formula & space group & functional & remark & enthalpy of formation [eV/atom] & measured \\
\hline
Cu3P (copper(I) phosphide) & P6322 & PBEsol & - & 0.13 & Cu3P (P63cm): formation enthalpy -36.2 kcal/mol, or -0.392 eV/atom (298 K) \\
Pb3In2O5Se & P4/mmm & HSE06 & - & -1.03 & - \\
KTl2TaO4 & Cm & optB86b-vdW & doubtful: it includes the strain energy of another functional's geometry & -1.97 & - \\
MoTaW4 & Cmmm & r2SCAN & - & -0.06 & - \\
In4BN2Sb3 & R3m & r2SCAN & - & 0.10 & - \\
Ag2HgSnSe4 & I-42m & MS2 & doubtful: it includes the strain energy of another functional's geometry & -0.19 & - \\
HgGa4P4S & R3m & r2SCAN & - & -0.47 & - \\
NaK2P & Fm-3m & r2SCAN & - & -0.22 & - \\
HfTe2Se & P21/m & HSE06+D3(BJ) & - & -0.94 & - \\
GaAlTe3 & R3c & r2SCAN & - & -0.29 & - \\
Hf2Ir2BiSb & P-4m2 & LDA & - & -0.78 & - \\
TiTaGe & P4/nmm & r2SCAN & - & -0.47 & - \\
CdHgO2 & R-3m & HSE06 & - & -0.70 & - \\
Ba2NiSeO6 & Fm-3m & GAM & not the ground state & -1.27 & - \\
Au2CuVTe4 & P-42m & r2SCAN+SOC & - & -0.24 & - \\
CaGaN & P42/mmc & PET-OMAD-S (machine-learned potential) & - & -0.50 & - \\
Pt2PdAl & Fmmm & r2SCAN & - & -0.71 & - \\
Ca3In3S3ICl2 & Cm & r2SCAN+rVV10 & - & -1.70 & - \\
Zr2AlC MAX phase & P63/mmc & PBEsol & - & -0.72 & - \\
NaScS2 & R3m & LAK & doubtful: it includes the strain energy of another functional's geometry & -2.01 & - \\
Y2Ni2Cu & Immm & r2SCAN & - & -0.35 & - \\
CuGa2AsTe2 & I-4m2 & PBEsol & - & -0.25 & - \\
Ba2SrO3 & Immm & r2SCAN & - & -2.86 & - \\
Zn2SnGeSb4 & I-4 & SevenNet-l3i5 (machine-learned potential) & - & -0.03 & - \\
TiW2Mo2C5 & P3m1 & r2SCAN & - & -0.24 & - \\
CaAuZn2Sn & I4mm & optB88-vdW & - & -0.45 & - \\
Sn4Ge7Pb & P3m1 & PBEsol & - & 0.13 & - \\
CoPt2Cu & Pmmm & SevenNet-0 (machine-learned potential) & - & -0.11 & - \\
Ti2VMo2 & R-3m & r2SCAN & - & -0.07 & - \\
Sr2BiF2 & I4/mmm & GAM & - & -2.56 & - \\
MnPt2Ga & Fm-3m & PET-OMat-S (machine-learned potential) & - & -0.49 & - \\
LuHf2NbO8 & I-4 & PBEsol & - & -3.33 & - \\